orthorhombic CuTeCl (space group Cmcm) was studied in HSE06, where its theoretical direct band gap equals 0.46 eV. Experimentally, CuTeCl (I41/amd) has an optical gap of 1.4 eV (single crystal, 298 K, spectral reflectance).

Within HSE06, Li3Cu2In5O10 (space group R-3m) is found to have a theoretical direct band gap of 2.88 eV.